Calculated properties

According to r2SCAN molecular dynamics, the recoil ejection of Zn(OH2) from the surface of non-crystalline InGaZnO4 with OH, rearranged, then with added HF at an areal density of 5.2 nm⁻² (centre-of-mass kick of 14.45 eV on Zn(OH2) along the outward normal, anchored by 2 Zn-O and 2 Zn-F bonds, Zn 2.09 Å under the highest atom, 1.16 nm² cell, 0 K, one trajectory, fragment defined as the kicked atoms plus attached ligands, excluding any that came off) (remark: may be off, as the trajectory didn't conserve energy well; a learned potential made the glass) has a F_restore on the departing fragment, t = 94.3 fs of 1.75 eV/Å, a F_restore on the departing fragment, t = 126.86 fs of 1.89 eV/Å, a F_restore on the departing fragment, t = 177.81 fs of 0.85 eV/Å and a F_restore on the departing fragment, t = 235.62 fs of -1.71 eV/Å.
According to r2SCAN molecular dynamics, the recoil ejection of HfCl3 from the surface of HfO2(-111) (monoclinic), bare then modified, O ⟶ 2 Cl at 5.3 nm⁻² (simulated at 0 K in a 1.31 nm² cell, one trajectory: HfCl3 (3 Hf-Cl bonds to the surface, Hf 1.59 Å below the highest atom) kicked as a whole along the outward normal with 1.694 eV, the departing fragment being the kicked atoms plus any ligands held on them, less any that have broken away) (remark: may be off, as the trajectory didn't conserve energy well) has a F_restore on the departing fragment, t = 53.04 fs of 2.12 eV/Å, a F_restore on the departing fragment, t = 155.04 fs of 0.21 eV/Å, a F_restore on the departing fragment, t = 371.03 fs of 0.72 eV/Å and a F_restore on the departing fragment, t = 572.03 fs of -0.10 eV/Å.